DFT-HSE06 run on ordered Mo₀.₇₅W₀.₂₅Se₃ in No. 148 finished: energy relative to the composition-weighted average of WSe₃ and MoSe₃ in their Im3̄ forms = 1.142 meV per atom